{"compound": "ordered HfSi0.5Ge0.5O4", "space_group": "C222", "method": "SevenNet-l3i5 (machine-learned potential)", "G_Hill [GPa]": 62.47, "Hill-averaged Young's modulus [GPa]": 169.0, "highest zone-center phonon frequency of the computed cell [cm⁻¹]": 873.1, "mixing enthalpy with respect to I-4m2 HfGeO4 and I-4m2 HfSiO4 [meV per atom]": 4.298, "Hill-averaged Poisson ratio": 0.353, "polycrystalline longitudinal elastic wave velocity v_l [km s⁻¹]": 6.390}
{"compound": "TaAsO5", "space_group": "C2/c", "method": "MACE-MPA-0 (machine-learned potential)", "remark": "doubtful: it relaxed to a cell whose proportions differ from the given one's by over 8%", "G_Hill [GPa]": 35.05, "Hill-averaged Young's modulus [GPa]": 88.56, "highest zone-center phonon frequency of the computed cell [cm⁻¹]": 979.9, "Hill-averaged Poisson ratio": 0.264, "polycrystalline longitudinal elastic wave velocity v_l [km s⁻¹]": 4.500, "speed of sound (shear waves, polycrystal) [km s⁻¹]": 2.550}
{"compound": "yttrium niobate", "space_group": "P2_1", "method": "MACE-MPA-0 (machine-learned potential)", "G_Hill [GPa]": 63.27, "Hill-averaged Young's modulus [GPa]": 163.1}
{"compound": "Nb2V3TaN6", "space_group": "P-6", "method": "PET-OMat-S (machine-learned potential)", "G_Hill [GPa]": 153.7, "Hill-averaged Young's modulus [GPa]": 392.7, "highest zone-center phonon frequency of the computed cell [cm⁻¹]": 698.5, "mixing enthalpy with respect to P-62m Ta2NbN3 and P-62m V2NbN3 [meV per atom]": -12.51, "Hill-averaged Poisson ratio": 0.277, "polycrystalline longitudinal elastic wave velocity v_l [km s⁻¹]": 7.978}
{"compound": "ordered AlAs0.5Sb0.5", "space_group": "Cm", "method": "PBEsol", "G_Hill [GPa]": 32.90, "Hill-averaged Young's modulus [GPa]": 83.63}
{"compound": "GeS", "space_group": "R3m", "method": "rVV10", "G_Hill [GPa]": 24.32, "Hill-averaged Young's modulus [GPa]": 60.96, "C11 [GPa]": 97.75, "C12 [GPa]": 31.93, "C13 [GPa]": 28.09, "C33 [GPa]": 39.48}
{"compound": "Be10HfZr", "space_group": "P6/mmm", "method": "PET-OMAD-S (machine-learned potential)", "G_Hill [GPa]": 101.2, "Hill-averaged Young's modulus [GPa]": 234.0, "C11 [GPa]": 218.7, "C12 [GPa]": 85.94, "C13 [GPa]": 38.36, "C33 [GPa]": 256.6}
{"compound": "Ti4C3N", "space_group": "Pm-3m", "method": "GFN1-xTB (tight binding)", "G_Hill [GPa]": 136.8, "Hill-averaged Young's modulus [GPa]": 350.2, "highest zone-center phonon frequency of the computed cell [cm⁻¹]": 537.5, "mixing enthalpy with respect to Fm-3m TiN and Fm-3m TiC [meV per atom]": -44.51, "Hill-averaged Poisson ratio": 0.281, "polycrystalline longitudinal elastic wave velocity v_l [km s⁻¹]": 9.293}
{"compound": "ordered InP0.5Sb0.5", "space_group": "P3m1", "method": "MACE-MPA-0 (machine-learned potential)", "G_Hill [GPa]": 19.59, "Hill-averaged Young's modulus [GPa]": 51.97, "C11 [GPa]": 74.99, "C12 [GPa]": 41.28, "C13 [GPa]": 30.24, "C33 [GPa]": 95.79}
{"compound": "ordered In2S1.5Te1.5", "space_group": "Cm", "method": "PET-OMat-S+D3(BJ) (machine-learned potential)", "G_Hill [GPa]": 12.01, "Hill-averaged Young's modulus [GPa]": 31.55}
{"compound": "Sn2SiGeS4Se4", "space_group": "C2", "method": "MACE-MPA-0 (machine-learned potential)", "G_Hill [GPa]": 10.44, "Hill-averaged Young's modulus [GPa]": 25.81, "highest zone-center phonon frequency of the computed cell [cm⁻¹]": 471.3, "mixing enthalpy with respect to C2 SnGeS2Se2 and C2 SnSiS2Se2 [meV per atom]": 0.271, "Hill-averaged Poisson ratio": 0.236, "polycrystalline longitudinal elastic wave velocity v_l [km s⁻¹]": 2.828}
{"compound": "ordered In0.75Ga0.25Te0.25Se0.75", "space_group": "Cm", "method": "PET-OMAD-S+D3(BJ) (machine-learned potential)", "G_Hill [GPa]": 17.42, "Hill-averaged Young's modulus [GPa]": 44.60}
{"compound": "Li4TaNb3O12", "space_group": "R3", "method": "SevenNet-l3i5+D3(BJ) (machine-learned potential)", "G_Hill [GPa]": 50.73, "Hill-averaged Young's modulus [GPa]": 132.2, "highest zone-center phonon frequency of the computed cell [cm⁻¹]": 878.6, "mixing enthalpy with respect to R3c LiNbO3 and R3c LiTaO3 [meV per atom]": 1.541, "Hill-averaged Poisson ratio": 0.302, "polycrystalline longitudinal elastic wave velocity v_l [km s⁻¹]": 5.838}
{"compound": "WNbTa8C10", "space_group": "P2/m", "method": "PET-OMat-S (machine-learned potential)", "G_Hill [GPa]": 173.1, "Hill-averaged Young's modulus [GPa]": 440.7, "highest zone-center phonon frequency of the computed cell [cm⁻¹]": 644.3, "mixing enthalpy with respect to R-3m Ta4NbC5 and R-3m Ta4WC5 [meV per atom]": -0.731, "Hill-averaged Poisson ratio": 0.273, "polycrystalline longitudinal elastic wave velocity v_l [km s⁻¹]": 6.357}
{"compound": "ordered H2Mg0.5Zn0.5O2", "space_group": "C2/m", "method": "MACE-MPA-0+D3(BJ) (machine-learned potential)", "G_Hill [GPa]": 42.84, "Hill-averaged Young's modulus [GPa]": 107.0, "highest zone-center phonon frequency of the computed cell [cm⁻¹]": 3733, "mixing enthalpy with respect to P-3m1 H2ZnO2 and P-3m1 H2MgO2 [meV per atom]": 0.817, "Hill-averaged Poisson ratio": 0.249}
{"compound": "V3TaO8", "space_group": "C2/m", "method": "CHGNet 0.3.0 (machine-learned potential)", "G_Hill [GPa]": 57.85, "Hill-averaged Young's modulus [GPa]": 158.2, "highest zone-center phonon frequency of the computed cell [cm⁻¹]": 748.2, "Hill-averaged Poisson ratio": 0.367, "polycrystalline longitudinal elastic wave velocity v_l [km s⁻¹]": 6.856, "speed of sound (shear waves, polycrystal) [km s⁻¹]": 3.139}